Computed values

Li3FeF6 (lithium hexafluoroferrate) (R-3, no. 148)
functional: HSE06
highest magnetic moment on any atom: 4.13 μ_B
spontaneous magnetization: 0.00 T
ferromagnetic stabilization energy relative to the lowest competing magnetic order: -1 meV per magnetic atom

Bi2CdTcO6 (R3)
functional: vdW-DF3-opt2
highest magnetic moment on any atom: 1.55 μ_B
spontaneous magnetization: 0.00 T
ferromagnetic stabilization energy relative to the lowest competing magnetic order: -35 meV per magnetic atom

ThOCl (P4/nmm, no. 129)
functional: r²SCAN
remark: the magnetic order is undecided
highest magnetic moment on any atom: 0.06 μ_B
spontaneous magnetization: 0.03 T
magnitude of the spin polarisation P at the Fermi energy: 1 %
ferromagnetic stabilization energy relative to the lowest competing magnetic order: 1 meV per magnetic atom

AlB2-type manganese diboride
functional: r²SCAN
highest magnetic moment on any atom: 2.90 μ_B
spontaneous magnetization: 0.00 T
magnitude of the spin polarisation P at the Fermi energy: 0.0 %
ferromagnetic stabilization energy relative to the lowest competing magnetic order: -212 meV per magnetic atom
observed: ordered moment 2.6 μB (for Mn, 77 K), saturation moment per atom 0.0633 μB (AlB2 type)

Ru2La2I (R-3m, no. 166)
functional: r2SCAN+rVV10
remark: the magnetic order is undecided
highest magnetic moment on any atom: 0.65 μ_B
spontaneous magnetization: 0.11 T
magnitude of the spin polarisation P at the Fermi energy: 15 %
ferromagnetic stabilization energy relative to the lowest competing magnetic order: 0.0 meV per magnetic atom

Ti2ZrH3 (R-3m, no. 166)
functional: r²SCAN
highest magnetic moment on any atom: 0.32 μ_B
spontaneous magnetization: 0.17 T
magnitude of the spin polarisation P at the Fermi energy: 80 %
ferromagnetic stabilization energy relative to the lowest competing magnetic order: 20 meV per magnetic atom

HfMnCu2S4 (Pm, no. 6)
functional: r2SCAN+rVV10
highest magnetic moment on any atom: 4.15 μ_B
spontaneous magnetization: 0.00 T
ferromagnetic stabilization energy relative to the lowest competing magnetic order: -31 meV per magnetic atom

TcLuB4 (P6/mmm, no. 191)
functional: r²SCAN
highest magnetic moment on any atom: 0.97 μ_B
spontaneous magnetization: 0.24 T
magnitude of the spin polarisation P at the Fermi energy: 35 %
ferromagnetic stabilization energy relative to the lowest competing magnetic order: 30 meV per magnetic atom

YLiSi (P-6m2, no. 187)
functional: r²SCAN
highest magnetic moment on any atom: 0.16 μ_B
spontaneous magnetization: 0.09 T
magnitude of the spin polarisation P at the Fermi energy: 41 %
ferromagnetic stabilization energy relative to the lowest competing magnetic order: 48 meV per magnetic atom

LaCrO3 (Pnma)
functional: r²SCAN
highest magnetic moment on any atom: 2.33 μ_B
spontaneous magnetization: 0.00 T
ferromagnetic stabilization energy relative to the lowest competing magnetic order: -78 meV per magnetic atom
observed: ordered moment 2.5 μB (orthorhombic perovskite, for Cr, neutron diffraction)

Cu3NiS8 (R-3)
functional: r²SCAN
highest magnetic moment on any atom: 1.17 μ_B
spontaneous magnetization: 0.07 T
magnitude of the spin polarisation P at the Fermi energy: 22 %
ferromagnetic stabilization energy relative to the lowest competing magnetic order: 34 meV per magnetic atom

ZrMg2Li (P4/mmm, no. 123)
functional: r²SCAN
remark: the magnetic order is undecided
highest magnetic moment on any atom: 0.59 μ_B
spontaneous magnetization: 0.12 T
magnitude of the spin polarisation P at the Fermi energy: 3 %
ferromagnetic stabilization energy relative to the lowest competing magnetic order: 2.5 meV per magnetic atom